Computed values

crystal	space group	case	functional	remark	result
bare TiO₂ anatase (101)	-	reaction TiCl4 → TiCl3* + Cl* (dissociative adsorption), lateral cell size 1.16 nm²	r2SCAN+rVV10	charges from the smooth valence density	atoms-in-molecules (Bader) charge on the reacting oxygen in the activated complex -1.16 e; atoms-in-molecules (Bader) charge on the reacting chlorine in the activated complex -0.59 e
Al1 As8 Ga7	F4̄3m	interstitial palladium, chemically ordered alloy, growth conditions giving the lowest formation energy, Δμ(Pd) = -0.75 eV with respect to elemental Pd	r2SCAN with HSE06 band edges	a lower state may be missing; the defect may not keep this charge in a larger cell; not checked against measurements	energy of formation for net charge +3 with the electron chemical potential at the VBM 2.54 eV